DFT results

Task: estimate the HSE result for monoclinic Bi1 K3 Na3 Sb1 in Cm.
Answer: theoretical E_gap 0.66 eV

Task: estimate the HSE result for orthorhombic Pt3 Sb2 in Ibam.
Answer: theoretical E_gap 0.00 eV

Q: What does HSEsol+SOC give for the hexagonal In1 Sc1 Zr1(10-10) surface in P6₃/mmc (4.3 Å film)?
A: The theoretical E_gap is 0.00 eV.

Task: estimate the HISS result for the (11-20) surface of PtAu3 in P-6m2 (8.4 Å film).
Answer: theoretical E_gap 0.00 eV

Q: What does GGA-PBEsol give for the hexagonal Mo1 N2 Zn1(11-20) surface in P6₃/mmc (4.3 Å film)?
A: The theoretical E_gap is 0.00 eV.

Task: estimate the HSE result for the tetragonal Si1 Ta2(100) surface in I4/mcm (6.1 Å film).
Answer: theoretical E_gap 0.00 eV
Experimentally, bulk Si1 Ta2 (I4/mcm) has a band gap of 0 eV (metallic, no gap).

Task: estimate the r2SCAN+SOC result for the tetragonal Mg1 Sc1 Zr2(110) surface in P4mm (8.9 Å film).
Answer: theoretical E_gap 0.00 eV

Task: estimate the DFT-LDA result for Si2GeC2 in Cm.
Answer: theoretical E_gap 0.00 eV

Q: What does HSE give for Au2Sn2Sb in Cmc21?
A: The theoretical E_gap is 0.00 eV.

Q: What does HSE give for YTiVIr2 in F222?
A: The theoretical E_gap is 0.00 eV.

Q: What does HSE give for a (001) surface slab of Bi4 Sc5 Se1 (about 15 Å thick (on the ordered crystal's own axes), with As for the outermost Bi)?
A: The theoretical E_gap is 0.00 eV.

Q: What does HSE give for CdWSe4 in Pnc2?
A: The theoretical E_gap is 0.00 eV.

Q: What does HSE12s give for the (101) surface of YRuSb2 in P4/nmm (11.8 Å film)?
A: The theoretical E_gap is 0.00 eV.

Q: What does HSE give for the tetragonal At2 Cs2 O1 Rb2(100) surface in I4/mmm (5.7 Å film)?
A: The theoretical E_gap is 2.30 eV.

Task: estimate the OFR2 result for orthorhombic Ni1 O4 Zn3 in Cmmm (remark: not the ground state).
Answer: theoretical E_gap 0.56 eV

Q: What does HSE give for the rhombohedral O1 Ti12 Zr6(0001) surface in R-3m (9.6 Å film)?
A: The theoretical E_gap is 0.00 eV.